DFT results

Ca2Pd3AuSi4 [P-4m2, no. 115], (103) face by DFT (r2SCAN) => specific surface energy 1.08 J m⁻²
zinc orthotitanate [Imma, no. 74], Zn_i center by r²SCAN, against HSE06's band edges => deepest defect level measured from the nearest band edge 0.45 eV
Hf5TiN6 [P-3m1, no. 164] by DFT (r2SCAN) => total magnetic moment per atom 0.00 μ_B/atom
Ni4Ir [I4/m] by DFT (r2SCAN) => theoretical band gap 0.00 eV
LaCo3Ga2 [P6/mmm, no. 191], (20-21) face by DFT (r2SCAN) => specific surface energy 1.38 J m⁻²
Pt11GaS24 [R-3, no. 148] by rev-vdW-DF2 => formation energy from the elements -0.42 eV per atom
Mg2Ti3O8 [P63mc, no. 186] by a fit to the RPA's screening (on r²SCAN's bands) => screening parameter μ 1.40 Å⁻¹
AgGa2AsSe2 [Cc, no. 9] by hybrid DFT (HSE06) => theoretical band gap 1.07 eV
chalcopyrite CuBSe2, (110) face by r²SCAN+rVV10 => specific surface energy 0.46 J m⁻²
Ba2Cu2Al [R-3m, no. 166] by DFT (r2SCAN) => formation energy from the elements -0.18 eV per atom
Zr5Al2C3 [R-3m, no. 166] by DFT (r2SCAN) => elongation of the Wulff polyhedron 1.09, equilibrium morphology flatness 1, percentage area of the main crystallographic form in the equilibrium habit 43 %, average surface energy γ_avg of the Wulff particle 1.89 J m⁻², nanoparticle formation energy (size 5 nm) -0.553 eV per atom, equilibrium crystal shape (ECS) sphericity Ψ 0.91
ZnGeTeO6 [P42nm, no. 102] by r²SCAN+rVV10 => bulk modulus B0 212 GPa
aluminum telluride [Cc, no. 9], elements: metals by r²SCAN+rVV10 (remark: another defect is cheaper) => lowest energy change on exchanging the positions of two dissimilar atoms 3.86 eV
BaEr2CoO5 [Immm, no. 71], V_O^{0} center by r²SCAN+U (remark: 4f moments left out) => change in net spin moment caused by a single vacancy 0.00 Bohr magnetons
kesterite Cu2BeSnSe4, Pd_i center by the study of a defect (r²SCAN, against HSE06's band edges) => E_form (mid-gap Fermi level, growth conditions favoring the defect) 1.76 eV, energy to form the interstitial from its elemental reservoir at a mid-gap Fermi level 1.11 eV
Tl4SiS4 [Cc, no. 9], V_Si^{0} center by r²SCAN+rVV10 => change in net spin moment caused by a single vacancy 0.00 Bohr magnetons